Simulation summary

DFT (r2SCAN) predicts that Mo (Im-3m) (in shear on (001) along [100], other stresses relaxed) (remark: this method missed its lab check) has a theoretical shear strength at the first true-stress peak of 22.0 GPa and a ratio of ideal shear strength to shear modulus of 0.219. rev-vdW-DF2//r2SCAN+rVV10 gives Si(nPr)(OMe)3 adsorbed on amorphous SiO2 with 2.1 OSiMe3 and 2.1 OH per nm² (coverage 0.69 × 10¹⁴ cm⁻², molecular state) (remark: not checked against measurements; one small patch, and a learned potential made the glass; the surface is metastable, as it has a lower form) a binding energy to the surface (negative if bound) of -0.71 eV. r2SCAN+rVV10 gives a 4-atom Bi cluster on bare cubic TaN(100), distorted (lowest form found, unreacted with the surface) (remark: this method missed its lab check; the slab's magnetism may be an artefact; a soft, vacancy-free slab, unlike the real crystal) an E_b/n relative to isolated adatoms (positive = attractive) of 0.39 eV, an energy cost of splitting off one atom as an isolated adatom of 0.48 eV, an E_bind per atom, free-atom reference (positive = stable) of 3.09 eV and an energy to split into supported clusters of 2 and 2 atoms of 0.41 eV. CCSD(T)//ωB97X-D3(BJ) gives the gas-phase dissociative ionization e⁻ + tBuI → tBu⁺ + I + 2 e⁻ (parent molecule: tert-butyl iodide) a thermochemical reaction threshold ΔE(0 K) of 9.10 eV. HSE06 on r2SCAN geometries predicts that Ag_i diffusion in HfN (hafnium mononitride) (Fm-3m) (remark: not checked against measurements; a hybrid on so coarse a k-mesh is unreliable in a metal) has an E_m (3D) of 2.14 eV. DFT (r2SCAN) predicts that Zr-site P in HfZrO4 (hafnium zirconate) (P-1) (alloy with an ordered atomic arrangement) has a phosphorus Bader net charge at a total defect charge of +1 of 3.84 e and a phosphorus Bader net charge at a total defect charge of -1 of 2.32 e. ωB97M-V/SMD//B3LYP-D4 predicts that the aqueous cleavage of the Al-O bond of Al(OH)2(H2O)-OSi(OH)3 (a cluster model of a silicate of Al) by acetic acid (3 further explicit waters, etchant at 1 mol/L, a path on which the metal first binds the new group) (remark: this method missed its lab check; the metal has fewer neighbors than in many solids, so may react far more easily than its film; the metal may hold too few waters; ωB97M-V's barriers on metals are below measured ones; forms with a further bridge, which can be much lower, were left out) has a ΔE‡_elec(gas) contribution to ΔG‡ (25 °C) of 47.6 kJ/mol, an implicit-solvent correction to the activation free energy at 25 °C of -1.2 kJ/mol, a ZPE part of the Gibbs barrier (25 °C) of -4.7 kJ/mol, a finite-temperature enthalpy correction to the Gibbs free energy barrier (without ZPVE) at 25 °C of -2.7 kJ/mol and a -TΔS term in the Gibbs free energy barrier at 25 °C of 4.2 kJ/mol. DFT (r2SCAN) gives the Ti-decorated (11-23)[1-100] symmetric tilt grain boundary in hcp Ru (dopant on Ru site, 1.21 dopant atoms/nm²) a nearest-neighbor Ti-Ru distance (shortest) of 2.66 Å, a titanium solute charge by Bader partitioning of 1.47 e and a solute-induced expansion normal to the boundary (relative to the clean boundary) of 0.01 Å. DFT (r2SCAN) gives B-doped Pbcn HfO2 (12.5 cat.% B) with compensating O vacancies on 3.12% of O sites (fully relaxed Hf28B4O62 supercell, one special quasi-random structure) (remark: not checked against measurements) a relative energy with respect to the ferroelectric Pca2_1 phase of 61.1 meV per formula unit. rev-vdW-DF2 predicts that solid In(C15H22BN6) (C15H22BN6 has SMILES Cc1cc(C)n([BH-](n2nc(C)cc2C)n2nc(C)cc2C)n1) (crystalline molecular solid, Pnma symmetry, primitive-cell Z = 4) has a mean In–N bond distance of 2.395 Å, a shortest intermolecular N···H distance of 2.55 Å, a shortest intermolecular C···H distance of 2.72 Å, a shortest intermolecular B···H distance of 3.01 Å and a shortest intermolecular In···C distance of 4.00 Å. rev-vdW-DF2 on r2SCAN+rVV10 geometries gives the reaction Hf-O + NH3 → Hf-NH2 + H-O of one molecule with one Hf-O bond in non-crystalline HfO2 (a single bond of length 3.55 Å selected for low TS energy, target Hf bound to 6 O, departing O bound to 3 Hf at 85°, 95° and 126° from the bond) (remark: barely checked against measurements; a learned potential made the glass; other bonds change too; probably about 0.2 eV too low, to judge by coupled cluster on molecules; the search is unsure in glasses with a metal; the attacked bond doesn't fully break; counted from a lower form of the glass) an energy of the activated complex relative to the free gas and the bare glass of 0.77 eV. hybrid DFT (HSE06) gives a near-interface oxygen vacancy at Al2O3/4H-SiC(0001) (5.4 Å into the amorphous Al2O3 from interface 1, the Si face, (0001), of 4H-SiC against Al2O3, at a site bonded to 3 Al, Fermi level at the VBM of 4H-SiC, against O2 molecules) (remark: one site in one model; includes a wider rearrangement of the stack; a lower structure may be missing; not checked against measurements) a formation energy (q = +2) of 5.81 eV.